When an In atom (bonded to 6 O at 2.10 to 2.26 Å) in a-InZnO (In:Zn = 1:2) (defect-free, quenched sample 1) is calculated with HSE06 on r2SCAN geometries (remark: such values missed their lab check, which had only other elements; a learned potential made the glass), the indium-115 quadrupolar coupling C_Q is -160 MHz.

When an In atom (with a share of the trapped electrons; neighbours O at 2.10, 2.23, 2.25, 2.36 and 2.44 Å; nearest metal In at 2.79 Å; 5.1 Å from the defect) at interstitial H (charge -1; as a hydroxyl; nearest metals Zn at 2.4 Å, Ga at 2.5 Å, Ga at 2.5 Å, In at 2.7 Å and Zn at 3.2 Å) in amorphous-phase InGaZnO4 is calculated with r²SCAN (remark: such values missed their lab check, which had only other elements; a learned potential made the glass; metals trap two of the electrons, and in HSE06 such forms are almost never as stable as charge +1; includes a lasting rearrangement of the glass), the indium-115 quadrupolar coupling C_Q is -287 MHz and the EFG asymmetry parameter η is 0.79.

When an In atom (bonded to 5 O; 3.35 Å from the defect) at an O vacancy holding one H (charge -1; as H on metal; the missing O was bonded to 3 In; nearest metals In at 1.4 Å, In at 2.1 Å, In at 2.3 Å, Zn at 2.9 Å and Zn at 3.3 Å) in non-crystalline In–Ga–Zn oxide with [In]:[Ga]:[Zn] = 4:2:3 is calculated with r²SCAN (remark: such values missed their lab check, which had only other elements; a learned potential made the glass; it may ionize in a larger cell; metals trap two of the electrons, and in HSE06 such forms are almost never as stable as charge +1), the indium-115 quadrupolar coupling C_Q is 127 MHz and the EFG asymmetry parameter η is 0.74.

We ran HSE06 on r2SCAN geometries on an In atom (with a share of the trapped electrons; neighbours O at 2.15, 2.19, 2.41, 2.41 and 2.47 Å; nearest metal In at 2.86 Å; 1.87 Å from the defect) at an O vacancy (charge 0; the missing O was bonded to 3 In and 1 Ga; nearest metals In at 1.5 Å, In at 1.9 Å, Ga at 2.4 Å, In at 2.8 Å and Zn at 3.2 Å) in amorphous In-Ga-Zn oxide (In:Ga:Zn = 2:1:1) (remark: such values missed their lab check, which had only other elements; a learned potential made the glass; includes a lasting rearrangement of the glass) and found that its indium-115 quadrupolar coupling C_Q is -364 MHz and its EFG asymmetry parameter η is 0.43.

We ran LAK on r2SCAN geometries on an In atom (bonded to 5 O; to 6 O without the defect; 2.58 Å from the defect) at an O vacancy holding one H (charge +1; as H on metal; the missing O was bonded to 3 In; nearest metals In at 2.1 Å, In at 2.1 Å, In at 2.6 Å, In at 3.3 Å and Zn at 3.5 Å) in non-crystalline In–Ga–Zn oxide with [In]:[Ga]:[Zn] = 2:1:2 (remark: such values missed their lab check, which had only other elements; a learned potential made the glass) and found that its indium-115 quadrupolar coupling C_Q is -305 MHz.

We ran LAK on r2SCAN geometries on an In atom (bonded to 6 O at 2.07 to 2.59 Å) in a-InGaO (In:Ga = 3:1) (defect-free, quenched sample 1) (remark: such values missed their lab check, which had only other elements; a learned potential made the glass) and found that its indium-115 quadrupolar coupling C_Q is 286 MHz.

We ran HSE06 on r2SCAN geometries on an In atom (bonded to 5 O at 2.06 to 2.28 Å) in amorphous In-Ga-Zn oxide (In:Ga:Zn = 10:1:1) (defect-free, quenched sample 1) (remark: such values missed their lab check, which had only other elements; a learned potential made the glass) and found that its indium-115 quadrupolar coupling C_Q is 222 MHz.

When an In atom (bonded to 5 O at 2.05 to 2.18 Å) in amorphous-phase In2O3 (defect-free, quenched sample 3) is calculated with HSE06 on r2SCAN geometries (remark: such values missed their lab check, which had only other elements; a learned potential made the glass; the sign means little, as η is near 1), the indium-115 quadrupolar coupling C_Q is 127 MHz.